Nb2W3 (space group I4/mmm), (001) surface by r2SCAN -> surface energy 3.50 J/m2
NiZr2N2 (space group I4/mmm) by r2SCAN -> energy of formation -1.56 eV/atom